Calculated properties

- trigonal ordered InSb0.125P0.875 in P3m1, (11-20) surface plane: r2SCAN+rVV10 surface energy σ 0.69 J m⁻²
- hexagonal YAgO2 in P63/mmc: r²SCAN shear modulus G 31 GPa, elastic modulus 84 GPa
- tetragonal Ta2VRe2 in I4/mmm, (001) surface plane: r²SCAN surface energy σ 3.54 J m⁻²
- trigonal YGeAsO6 in P312: r²SCAN net spin moment 0.00 μ_B/atom